{"compound": "Fe2TiSi", "space_group": "Fm-3m", "method": "DFT (r2SCAN)", "density [g/cc]": 6.93, "E_hull (compound itself excluded from the hull) [meV/atom]": -37, "cohesive energy per atom [eV per atom]": 5.20}
{"compound": "Hf2TiN4", "space_group": "Pnma", "method": "DFT (r2SCAN)", "density [g/cc]": 9.58, "E_hull (compound itself excluded from the hull) [meV/atom]": 52, "cohesive energy per atom [eV per atom]": 6.99}
{"compound": "Zr2Zn2Sn", "space_group": "P-62m", "method": "DFT (r2SCAN)", "density [g/cc]": 7.58, "E_hull (compound itself excluded from the hull) [meV/atom]": 50, "cohesive energy per atom [eV per atom]": 3.95, "electronic DOS g(EF) [per eV per atom]": 0.60}
{"compound": "Al2HfN3", "space_group": "P-3m1", "method": "DFT (r2SCAN)", "density [g/cc]": 6.83, "cohesive energy per atom [eV per atom]": 6.10, "electronic DOS g(EF) [per eV per atom]": 0.10}
{"compound": "Mg5Se3S2", "space_group": "R-3m", "method": "r2SCAN+rVV10", "density [g/cc]": 3.67, "E_hull (compound itself excluded from the hull) [meV/atom]": 12, "cohesive energy per atom [eV per atom]": 3.89}
{"compound": "TlYNbO2", "space_group": "P1", "method": "DFT (r2SCAN)", "density [g/cc]": 7.65, "E_hull (compound itself excluded from the hull) [meV/atom]": 128, "cohesive energy per atom [eV per atom]": 5.92, "electronic DOS g(EF) [per eV per atom]": 0.25}
{"compound": "Mo2Se5", "space_group": "P1", "method": "r2SCAN+rVV10", "density [g/cc]": 5.83, "E_hull (compound itself excluded from the hull) [meV/atom]": 27, "cohesive energy per atom [eV per atom]": 4.26}
{"compound": "TlFeCO4", "space_group": "P4/nmm", "method": "r2SCAN+U", "density [g/cc]": 5.13, "E_hull (compound itself excluded from the hull) [meV/atom]": 340}
{"compound": "SrFe2SiO5", "space_group": "P4/nmm", "method": "r2SCAN+U", "density [g/cc]": 3.59, "E_hull (compound itself excluded from the hull) [meV/atom]": 241}
{"compound": "Co2CuGe2", "space_group": "Pmma", "method": "DFT (r2SCAN)", "density [g/cc]": 8.62, "cohesive energy per atom [eV per atom]": 4.28, "electronic DOS g(EF) [per eV per atom]": 0.409}
{"compound": "MgMn2Zn", "space_group": "F-43m", "method": "DFT (r2SCAN)", "density [g/cc]": 5.39, "E_hull (compound itself excluded from the hull) [meV/atom]": 40, "cohesive energy per atom [eV per atom]": 2.45, "electronic DOS g(EF) [per eV per atom]": 0.47}
{"compound": "ZrTi3CrMn3Fe4", "space_group": "Cm", "method": "DFT (r2SCAN)", "density [g/cc]": 6.61, "E_hull (compound itself excluded from the hull) [meV/atom]": 32, "cohesive energy per atom [eV per atom]": 4.44, "electronic DOS g(EF) [per eV per atom]": 0.54}
{"compound": "Cs4PtAu2", "space_group": "Pnma", "method": "DFT (r2SCAN)", "density [g/cc]": 6.32, "E_hull (compound itself excluded from the hull) [meV/atom]": 29, "cohesive energy per atom [eV per atom]": 2.43, "electronic DOS g(EF) [per eV per atom]": 0.62}
{"compound": "Li3Ti3SbTe4", "space_group": "R3m", "method": "DFT (r2SCAN)", "density [g/cc]": 5.12, "E_hull (compound itself excluded from the hull) [meV/atom]": 99, "cohesive energy per atom [eV per atom]": 3.61, "electronic DOS g(EF) [per eV per atom]": 0.32}
{"compound": "Cr2Cu5Ga3", "space_group": "P4/mmm", "method": "DFT (r2SCAN)", "density [g/cc]": 8.02, "E_hull (compound itself excluded from the hull) [meV/atom]": 69, "cohesive energy per atom [eV per atom]": 3.53, "electronic DOS g(EF) [per eV per atom]": 0.32}
{"compound": "CaTa2S6", "space_group": "P21/c", "system": "no spin", "method": "DFT (r2SCAN)", "density [g/cc]": 4.83, "cohesive energy per atom [eV per atom]": 5.32}
{"compound": "K6MgSi8", "space_group": "I-42m", "method": "DFT (r2SCAN)", "density [g/cc]": 1.67, "E_hull (compound itself excluded from the hull) [meV/atom]": 135, "cohesive energy per atom [eV per atom]": 2.95}
{"compound": "K2BaBi3MnFe5O15", "space_group": "P-1", "method": "DFT (r2SCAN)", "density [g/cc]": 5.77, "E_hull (compound itself excluded from the hull) [meV/atom]": 26, "cohesive energy per atom [eV per atom]": 4.70}
{"compound": "CuMoO3", "space_group": "P-1", "method": "DFT (r2SCAN)", "density [g/cc]": 5.16, "E_hull (compound itself excluded from the hull) [meV/atom]": 41, "cohesive energy per atom [eV per atom]": 5.23, "electronic DOS g(EF) [per eV per atom]": 0.13}
{"compound": "Li4Hg2O3", "space_group": "P4/mmm", "method": "DFT (r2SCAN)", "density [g/cc]": 6.50, "E_hull (compound itself excluded from the hull) [meV/atom]": 33, "cohesive energy per atom [eV per atom]": 3.20}
{"compound": "ScSiO3", "space_group": "P4_12_12", "method": "DFT (r2SCAN)", "density [g/cc]": 3.61, "E_hull (compound itself excluded from the hull) [meV/atom]": 123, "cohesive energy per atom [eV per atom]": 6.64}
{"compound": "Ag2Bi2O3", "space_group": "P-1", "method": "r2SCAN+rVV10", "density [g/cc]": 9.44, "E_hull (compound itself excluded from the hull) [meV/atom]": 75, "cohesive energy per atom [eV per atom]": 3.74, "electronic DOS g(EF) [per eV per atom]": 0.07}
{"compound": "Zn3GaN3", "space_group": "Cm", "method": "DFT (r2SCAN)", "density [g/cc]": 6.21, "cohesive energy per atom [eV per atom]": 3.18}
{"compound": "BiTeS4", "space_group": "P-1", "method": "DFT (r2SCAN)", "density [g/cc]": 4.06, "E_hull (compound itself excluded from the hull) [meV/atom]": 41, "cohesive energy per atom [eV per atom]": 2.87}